Simulation summary

ScGa2AlO6 in R3
functional: GGA-PBE
remark: doubtful
hole mass (harmonic mean over directions): 2.038 m_e

Ba2FeNbO6 in P4/mmm, P4/mmm order with 67% unlike pairs
functional: GGA-PBEsol
net magnetic moment: 0.43 μB/atom